First-principles data

formula & space group & method & result \\
\hline
Na2CuAsS4 & #82 & r²SCAN & minimum As–S interatomic distance 2.20 Å; minimum Cu–S interatomic distance 2.28 Å; minimum Na–S interatomic distance 2.74 Å \\
Y2Ga6Al intermetallic & #164 & r²SCAN & smallest gallium–gallium separation d_min 2.62 Å; minimum Ga–Al interatomic distance 2.63 Å; minimum Y–Ga interatomic distance 3.11 Å \\
MgTaIrZn & F-43m & r²SCAN & minimum Mg–Ir interatomic distance 2.72 Å; minimum Mg–Zn interatomic distance 2.72 Å; minimum Ta–Ir interatomic distance 2.72 Å \\
CaIn2SnBi2 intermetallic & #26 & r2SCAN+rVV10 & minimum Sn–Bi interatomic distance 3.00 Å; minimum In–Bi interatomic distance 3.12 Å; smallest indium–indium separation d_min 3.17 Å; minimum Ca–Sn interatomic distance 3.31 Å \\
Mn2CrV3(PO4)6 & P1 & r2SCAN+U & minimum P–O interatomic distance 1.50 Å; minimum V–O interatomic distance 1.84 Å; minimum Cr–O interatomic distance 1.93 Å; minimum Mn–O interatomic distance 2.19 Å \\
mercury vanadium bromide (HgVBr3) & #2 & r2SCAN+U+rVV10 & minimum V–Br interatomic distance 2.49 Å; smallest mercury–mercury separation d_min 3.54 Å \\
lanthanum selenate & #15 & r²SCAN & minimum Se–O interatomic distance 1.62 Å; minimum La–O interatomic distance 2.42 Å \\
Ca2Pt2Bi3 intermetallic & #12 & r2SCAN+rVV10 & minimum Pt–Bi interatomic distance 2.83 Å; minimum Ca–Pt interatomic distance 3.06 Å \\
Cs2Cu(SeO4)2 & #2 & r2SCAN+U & minimum Se–O interatomic distance 1.63 Å; minimum Cu–O interatomic distance 1.94 Å; minimum Cs–O interatomic distance 2.99 Å \\
ordered AgI0.25Br0.5Cl0.25 & #121 & r2SCAN+rVV10 & minimum Ag–Cl interatomic distance 2.58 Å; minimum Ag–Br interatomic distance 2.69 Å; minimum Ag–I interatomic distance 2.80 Å \\
C17H13FN2OS & #2 & r2SCAN+rVV10 & minimum C–S interatomic distance 1.66 Å \\
ZnMn2GeO6 & #146 & r2SCAN+U & minimum Ge–O interatomic distance 1.86 Å; minimum Mn–O interatomic distance 1.92 Å; minimum Zn–O interatomic distance 1.98 Å \\